DFT results

[MS-B86bl] NbAgIn2 (P4/mmm, No. 123), neutral niobium self-interstitial, 32-atom supercell: average DOS within approximately ±0.4 eV of the Fermi level = 0.445 states/eV per atom
[HSE06] Mg6Bi2N (Fm-3m, No. 225) (remark: doubtful: it includes the strain energy of another functional's geometry): E_form = -0.4 eV atom⁻¹
[optB88-vdW] Nb3S4 (P-3m1): average DOS within approximately ±0.4 eV of the Fermi level = 0.328 states/eV per atom
[HSE06] HfZr2TiO8 (C2/m, No. 12), substitutional fluorine on the oxygen site (next to 1 Hf and 2 Zr), 1 in every 24 substituted: calculated largest eigenvalue gap in the neighborhood of the Fermi level = 2.566 eV, calculated occupied-unoccupied gap = 1.636 eV, total spin moment per cell = 1 Bohr magnetons, largest local spin magnetic moment μ_spin = 0.767 Bohr magnetons
[HSE06] LiO (Pnma), (001) surface, 12.3 Å film: surface energy = 0.9 J m⁻²
[AM05] PtAuBi2 (R-3m), neutral Bi vacancy, 28-atom cell, from the pure elements (remark: doubtful: it includes the strain energy of another functional's geometry): formation energy E_f = 0.5 eV
[r2SCAN] Ti2Ni2Zn3 (R-3m), Co substituting for Ni, 1 in 8: average DOS within approximately ±0.4 eV of the Fermi level = 0.456 states/eV per atom
[TASK] MgAgP(110) slab (F-43m, No. 216), 6.4 Å thick: electron affinity = 3.0 eV
[N12] CaCu2Al (P63/mmc), (10-10) surface, 7.3 Å film: E_vac − E_F = 2.8 eV
[PBEsol+DMFT] HfTa2Mn3, (110) film, about 9 Å thick: maximum dynamically screened moment of a d shell in the paramagnetic state = 1.153 Bohr magnetons, maximum instantaneous local moment of a d shell = 2.256 Bohr magnetons, mass enhancement m*/m = 1.747
[r2SCAN] Ca2Ag5Zn2 (P4/mmm, No. 123), substitutional gold on the zinc site, 1 in every 8 substituted: lattice parameter a = 4.298 angstrom, cell parameter along the c axis = 9.867 angstrom, average distance from the dopant site to its 5 nearest neighbors = 2.725 angstrom, relative change in volume per atom = 0.488 %
[DD-PBE0] Na3LiWO5 (P-1), neutral O vacancy (site 4 of 5), 40-atom cell: calculated occupied-unoccupied gap = 3.429 eV